Computed values

Ba2C6MgN6O6 (space group #148), Al_Mg, chemical potentials set by the host's decomposition products / r2SCAN with HSE06 band edges (remark: further charges may be stable) / defect formation energy at the valence band maximum (q = +1) -1.53 eV
LaCr6S8 (space group R-3), (11-20) surface, ending in S over CrS / r2SCAN / azimuthally averaged tensile surface stress 0.9 N/m
CuAu-I-type MnPt, (101) face, MnPt termination above MnPt / r2SCAN / surface formation energy 1.8 J/m2
wurtzite CdSe (space group P63mc), Cd on Se's site, in the growth that favours it most / r2SCAN+rVV10 with HSE06 band edges / formation energy ΔEf with the Fermi level at the center of the bandgap 1.37 eV
InGa2Sb3 (space group Cc), (021) surface, ending in Ga over Sb and, on the other side, ending in Sb over Ga / r2SCAN+rVV10 / surface energy γ̄ (mean of top and bottom surfaces) 0.71 J/m2 / tensile surface stress averaged over both faces and all in-plane directions 0.5 N/m
AlLa3MgS7 (space group #173), vanadium dopant on a magnesium site / r2SCAN with HSE06 band edges (remark: further charges may be stable) / no. of unpaired e⁻ (charge +2) 1 / no. of unpaired e⁻ (charge +1) 2 / no. of unpaired e⁻ (charge 0) 3
GaAs, Si migration by the vacancy mechanism, zinc-blende, on Ga's site, paired with a vacancy of Ga, charge -2 / r2SCAN (remark: this method missed its lab check) / migration energy barrier for 3D percolation 2.47 eV
quartz (O2Si) (space group #154), As_Si-V_Si / HSE06 / net spin moment at charge 0 1 μ_B
AlCu2GaTe4 (space group #82), Ga_Al, under the most favorable growth conditions for the defect / r2SCAN+rVV10 with HSE06 band edges / formation energy ΔEf with the Fermi level at the center of the bandgap 0.00 eV
rutile O2Sn, Pt_Sn, under the most favorable growth conditions for the defect / r2SCAN with HSE06 band edges / formation energy ΔEf with the Fermi level at the center of the bandgap 0.52 eV
BaTbAgTe3 (space group Cmcm), Ag migration by the vacancy mechanism, charge: 1, path: the easiest that leads in all three directions / r2SCAN+rVV10 on a learned potential's paths / activation energy for migration in all three dimensions 2.02 eV
KF·2H2O (space group #26), V_F, under the most favorable growth conditions for the defect / r2SCAN+rVV10 with HSE06 band edges / defect formation energy at the valence band maximum (q = +1) -3.31 eV / defect formation energy at the valence band maximum (q = -1) 7.65 eV
N2OSi2 (space group #36), F_O-V_Si / PBE0 / (-/2-) defect level above the top of the valence band 3.18 eV
O6P2Sb (space group #63), (100) face, a half-occupied layer of Sb termination above 2 O / r2SCAN / surface formation energy 0.5 J/m2
zinc-blende InAs (space group F-43m), V on In's site, in the growth that favours it most / r2SCAN+rVV10 with HSE06 band edges / defect formation energy at the valence band maximum (q = +2) 1.86 eV / defect formation energy at the valence band maximum (q = 0) 1.24 eV / defect formation energy at the valence band maximum (q = -1) 2.30 eV
Al2BeN4Si (space group #121), H_i / HSE06 / (+/-) defect level above the top of the valence band 3.67 eV / (+/-) defect level below the bottom of the conduction band 1.02 eV